Calculated properties

At the harmonic transition-state theory on optB88-vdW//rev-vdW-DF2 level, the H-transfer step from adsorbed CH₂CCH to the Rh(211) surface, CH₂CCH* → CHCCH* + H* (remark: the same calculation in rev-vdW-DF2 missed its lab check on barriers) shows a log10 of the forward rate coefficient in s⁻¹ at 200 °C of 7.9, a log10 of the forward rate coefficient in s⁻¹ at 300 °C of 8.9, a log10 of the forward rate coefficient in s⁻¹ at 400 °C of 9.5 and a log10 k_b (s⁻¹ per site, unit coverages) at 300 °C of 6.7.